diamond-cubic Ge in Fd-3m, Si on Ge's site, at the measured lattice, charge 0, Td symmetry, atom: the defect's Si, with 4 Ge as neighbours / r²SCAN / on-site force constant along the stiffest axis (all other atoms fixed) 12.5 eV/Å² / self-force constant along the middle principal axis with the rest of the lattice frozen 12.5 eV/Å² / on-site force constant along the softest direction (all other atoms fixed) 12.5 eV/Å²
inward diffusion of H at the Si-terminated MnP-type RhSi(011) surface, axes b < a < c, 1.3 H atoms/nm², from its most stable site up to 2.15 Å deep to that 2.15 to 4.3 Å deep, no tunneling / r²SCAN+rVV10 + harmonic transition-state theory on rescaled rev-vdW-DF2 geometries and vibrations (remark: not checked against measurements) / log10 of the rate coefficient in 1/s at 200 °C 7.6 / log10 of the rate coefficient in 1/s at 300 °C 8.6 / log10 of the rate coefficient in 1/s at 400 °C 9.3
low-density a-InGaZnO4 (ρ = 5.53 g/cm³), In atom (bonded to 6 O; 3.78 Å from the defect) at an O vacancy holding two H (charge 0; as two H on metals; the missing O was bonded to 2 In and 2 Zn; nearest metals In at 2.0 Å, Zn at 2.2 Å, In at 2.3 Å, Zn at 2.5 Å and Zn at 3.5 Å) / LAK on r²SCAN geometries (remark: such values missed their lab check, which had only other elements; a learned potential made the glass) / ¹¹⁵In C_Q 139 MHz
reaction of SnCl2 with CH3OH to form Sn(CH3O)Cl and HCl in the gas phase / ωB97X-D3(BJ) / length of the newly formed Sn–O bond in the first product 1.95 Å / MBO(Sn–O) for the new bond in the first product 0.97 / Hirshfeld atomic charge of tin in product 1 0.51 e / new H–Cl bond length in the second product 1.28 Å / Mayer bond order of the second product's new hydrogen–chlorine bond 0.99